DFT results

[r2SCAN] As on Ga's site near the interface of Al2O3 on cation-terminated In0.5Ga0.5As(001), 6.5 Å into the In0.5Ga0.5As from interface 1, the upper cation-terminated (001) face of In0.5Ga0.5As against Al2O3, at a site bonded to 4 As (remark: one site in one model; shallow levels aren't counted): stable charge state at the VBM of In₀.₅Ga₀.₅As = 1 e, most stable defect charge when the Fermi energy is at the bottom of the In₀.₅Ga₀.₅As conduction band = 0.00 e